Simulation summary

NaSrFe2Cl8 (No. 12) was studied in r2SCAN+U+rVV10, where its magnitude of e²qQ/h at the Sr site equals 24.1 MHz, its position of the highest-frequency peak in the strontium NQR spectrum equals 3.96 MHz, its EFG Vzz (Fe) equals -6.78 ×10²¹ V/m² and its Fe quadrupolar asymmetry parameter ηQ equals 0.30.
Hf2ZrCo (No. 63) was studied in DFT-r2SCAN, where its magnitude of e²qQ/h at the Zr site equals 18.6 MHz, its position of the highest-frequency peak in the zirconium NQR spectrum equals 5.57 MHz, its EFG Vzz (Co) equals 8.07 ×10²¹ V/m², its Co quadrupolar asymmetry parameter ηQ equals 0.05, its magnitude of e²qQ/h at the Co site equals 82.0 MHz and its position of the highest-frequency peak in the cobalt NQR spectrum equals 17.6 MHz.